First-principles data

Within LDA, Ti2W in I4/mmm, tetragonal ((001) in-plane biaxial strain of -1.5%) is found to have a density of states within about 0.2 eV of the Fermi level of 1.661 states/eV per atom and a mean Fermi velocity of 2.719 10⁵ m/s.
Within B1WC, In5GaP4Sb2 in C222, orthorhombic is found to have a calculated smallest direct gap of 0.602 eV.
Nb2GaAl3 in R-3m (at 6 GPa) was studied in PBEsol, where its density of states within about 0.2 eV of the Fermi level equals 0.545 states/eV per atom.
TiZr in P21/m (on the lattice of TiTa) was studied in PBEsol (remark: doubtful: a control may not isolate what it is meant to, or may not be quite as described), where its density of states within about 0.2 eV of the Fermi level equals 1.236 states/eV per atom, its Drude plasma energy (mean over directions) equals 4.447 eV and its resistivity times mean free path, ρλ (mean over directions) equals 9.061 10⁻¹⁶ Ω m².
SrNiRuGe2 in I-4m2 was studied in HSE06, where its density of states within about 0.2 eV of the Fermi level equals 0.234 states/eV per atom, its shear modulus (Hill average) equals 59.92 GPa, its Young's modulus (Hill average) equals 145.2 GPa, its elastic constant C11 equals 192.9 GPa, its elastic constant C12 equals 62.69 GPa and its elastic constant C13 equals 53.54 GPa.
CoMn3B2 in Fmm2 was studied in r2SCAN-L (remark: doubtful: it includes the strain energy of another functional's geometry), where its formation energy equals -0.29 eV per atom.
Within LDA, MgScCu4 in F-43m is found to have a density of states within about 0.4 eV of the Fermi level of 0.513 states/eV per atom.
Within r2SCAN, Ca3AuAl3Ge2 in P-62m, hexagonal is found to have a volume of 20.6 Å³ per atom.